We ran r²SCAN on BaPb3S4 in Cmmm and found that its lowest optical-branch frequency at the BZ center (negative for an imaginary mode) is -78.01 cm-1. We ran GGA-PBEsol on SrBeSbH in P3m1 (+3% uniaxial strain along [0001], other dimensions held) and found that its total energy per atom referenced to zero strain is 3.823 meV atom⁻¹ and its σ_uniaxial (tensile > 0) is 2.229 GPa. We ran GGA-PBEsol on KAu2PSe4 in I222 (at 3 GPa) and found that its average volume per atom is 24 A^3/atom. When Ni3Pb in Pm-3m is calculated with HISS, the lowest optical-branch frequency at the BZ center (negative for an imaginary mode) is 119.7 cm-1. We ran r²SCAN on MgAsSe2Br in C2/m (on the lattice of MgSbSe2Br) and found that its mean nearest-neighbor separation is 2.542 angstrom and its avg. NN distance at the As site (5 neighbors) is 2.767 angstrom. When ScRh2PtB in P4/mmm is calculated with PET-OMat-S (machine-learned potential), the GH is 77.47 GPa, the Young's modulus (Voigt–Reuss–Hill average) is 205.2 GPa, the c11 is 333.2 GPa, the c12 is 127.5 GPa, the c13 is 114.7 GPa and the c33 is 377.4 GPa. We ran PET-OMat-S (machine-learned potential) on SrLiBi in I41md, tetragonal and found that its E_form is -0.7 eV per atom. When BaZnOTe in P63mc, hexagonal is calculated with GGA-PBEsol, the lowest optical-branch frequency at the BZ center (negative for an imaginary mode) is 41.52 cm-1, the average electronic part of the relative permittivity is 6.325, the average κL at room temperature is 4.305 W/m·K, the phonon thermal conductivity perpendicular to the c-axis at room temperature is 5.409 W/m·K, the phonon thermal conductivity along the c-axis at room temperature is 2.098 W/m·K and the average lattice thermal conductivity of the isotopically pure crystal at room temperature is 4.362 W/m·K. When Li2NbBiO6 in R-3, rhombohedral is calculated with r²SCANh, the average volume per atom is 11 A^3/atom. When Mg5SSe4 in Immm, orthorhombic (under an applied pressure of 2 GPa) is calculated with r²SCAN, the lowest optical-branch frequency at the BZ center (negative for an imaginary mode) is 101.3 cm-1, the average κL at room temperature is 7.755 W/m·K and the average lattice thermal conductivity of the isotopically pure crystal at room temperature is 7.914 W/m·K. In the lab, HfO2 (phase not stated) shows a density of 10.108 g/cm³ (X-ray diffraction). When rutile hafnium(IV) oxide is calculated with r²SCAN, the lattice parameter a is 4.816 angstrom, the c is 3.206 angstrom, the density is 9.399 g cm⁻³, the mean nearest-neighbor separation is 2.078 angstrom, the shortest bond length from O to its first coordination sphere is 2.078 angstrom and the distance from O to its farthest first-shell neighbor is 2.081 angstrom. We ran HISS on Ni4Sn5Ge3 in P-43m, cubic (+0.8% uniaxial deformation along [001]) and found that its computed band-gap energy is 0.0 eV. When TaZr2TiN4 in Cmmm, orthorhombic is calculated with r²SCAN, the average volume per atom is 11 A^3/atom. When In3GaTeSeS2 in Cm, monoclinic is calculated with rVV10, the B0 is 27 GPa. We ran GGA-PBEsol on TaNb5C3 in R3, rhombohedral (remark: without LO-TO splitting) and found that its highest Γ-point phonon frequency is 657 cm-1. When Cd4BeTe5 in R3m (+1% uniaxial strain along [0001]) is calculated with HSE06, the computed band-gap energy is 1.7 eV.